PBEsol predicts that BeZnTe2 (space group P3m1) has a lowest Γ-point phonon frequency excluding acoustic modes (imaginary reported as negative) of 49.22 1/cm, a one-third of the trace of the high-frequency dielectric tensor of 8.068 and a n∞ (orientational average) of 2.840. LDA gives PbCuO2 (lead copper oxide) (space group P4mm) a lowest Γ-point phonon frequency excluding acoustic modes (imaginary reported as negative) of 133.9 1/cm. vdW-DF-cx gives ZrO2 (space group P42/nmc) a lowest Γ-point phonon frequency excluding acoustic modes (imaginary reported as negative) of 115.0 1/cm. vdW-DF-cx predicts that Li2CuP (space group Fm-3m) has a lowest Γ-point phonon frequency excluding acoustic modes (imaginary reported as negative) of 65.42 1/cm. PBE gives trigonal Te (space group P3121) (uniaxially strained by -2.25% along [11-20], zero transverse strain) a lowest Γ-point phonon frequency excluding acoustic modes (imaginary reported as negative) of 77.80 1/cm. PBEsol gives BaAlSiH (space group P3m1) (-2.4% biaxial strain in the (0001) plane) a lowest Γ-point phonon frequency excluding acoustic modes (imaginary reported as negative) of 145.5 1/cm. MACE-MPA-0 (machine-learned potential) predicts that Hg2ZnS3 (space group P3m1) (on the lattice of Cd2ZnS3) has a lowest Γ-point phonon frequency excluding acoustic modes (imaginary reported as negative) of 23.40 1/cm. PET-OMat-S+D3(BJ) (machine-learned potential) predicts that CuPt-ordered GaAlAs2 (-0.75% [0001] uniaxial strain) has a lowest Γ-point phonon frequency excluding acoustic modes (imaginary reported as negative) of 58.99 1/cm. LDA predicts that FeSi-type OsSi (space group P213) has a lowest Γ-point phonon frequency excluding acoustic modes (imaginary reported as negative) of 121.0 1/cm. PET-OMat-S (machine-learned potential) gives HfVAsP (space group Imm2) a lowest Γ-point phonon frequency excluding acoustic modes (imaginary reported as negative) of 136.6 1/cm. r²SCAN predicts that Pt2Al3 intermetallic (space group P-3m1) (biaxially strained by -2.4% in the (0001) plane) has a lowest Γ-point phonon frequency excluding acoustic modes (imaginary reported as negative) of 119.5 1/cm. MACE-MPA-0 (machine-learned potential) gives InGaAl2O6 (indium gallium aluminum oxide) (space group Cm) a lowest Γ-point phonon frequency excluding acoustic modes (imaginary reported as negative) of 102.2 1/cm. PET-OMat-S (machine-learned potential) predicts that AgGd2Ge2 (space group P4/mbm) has a lowest Γ-point phonon frequency excluding acoustic modes (imaginary reported as negative) of 41.60 1/cm. PBE predicts that CuPt-ordered InGaSb2 (space group R3m) (at 8 GPa) has a lowest Γ-point phonon frequency excluding acoustic modes (imaginary reported as negative) of 20.02 1/cm. LDA gives PbSnAsF (space group Amm2) (remark: doubtful) a lowest Γ-point phonon frequency excluding acoustic modes (imaginary reported as negative) of -126.9 1/cm. PBEsol predicts that rock-salt AgBr (biaxially strained by +0.5% in the (111) plane) has a lowest Γ-point phonon frequency excluding acoustic modes (imaginary reported as negative) of 84.61 1/cm.